DFT results

Q: What does PBEsol on r2SCAN geometries give for a titanium-for-ruthenium substitution in ruthenium monosilicide (RuSi) in Pm3̄m?
A: The local magnetic moment on Ti is 0 μB.